With r2SCAN, we obtain for CHf2N3Zr2 in #156 a ΔEf of -1.6 eV/atom.
With r2SCAN, we obtain for Au2PRbTe4 in #23 a ΔEf of -0.3 eV/atom.
Calculations on Ir3Nb in #194 with HSE06 yield a ΔEf of -0.8 eV/atom.
With PET-MAD-S 1.6 (machine-learned potential), we obtain for Br2Fr2IK in #12 a ΔEf of -1.9 eV/atom.
Calculations on GaAlNP in P3m1 with r2SCAN yield a ΔEf of -0.5 eV/atom.
With PET-OMAD-S (machine-learned potential), we obtain for AsCu3S4 in #121 a ΔEf of -0.2 eV/atom. As measured, AsCu3S4 (phase not stated) has a formation enthalpy of -172.2 kJ/mol (298 K, EMF).
With PBEsol, we obtain for Al3BW8 in #89 a ΔEf of 0.1 eV/atom.
Calculations on BiI6In2Na in #146 with vdW-DF3-opt2 yield a ΔEf of -0.9 eV/atom.
Calculations on ordered Mg0.2Zn0.8O in #166 with SevenNet-0 (machine-learned potential) yield a ΔEf of -1.6 eV/atom.
With HSE06, we obtain for HfMoSe3Te in #156 (remark: doubtful: it includes the strain energy of another functional's geometry) a ΔEf of -0.8 eV/atom.
Calculations on Ag2CdO4Zr in #82 with LAK (remark: doubtful: it includes the strain energy of another functional's geometry) yield a ΔEf of -1.7 eV/atom.
With PBEsol, we obtain for Co5MnPd2 in #139 a ΔEf of 0.1 eV/atom.